Computed values

r²SCAN predicts that a Pd(Rh) center in Ir2Rh (No. 71) (site fraction 1/9) has a unit-cell edge length a of 2.712 Å, a b of 3.833 Å, a lattice constant c of 8.116 Å, an average bond length at the dopant site (12 nearest neighbors) of 2.729 Å and a per-atom volume change ΔV/V0 of 0.276 %.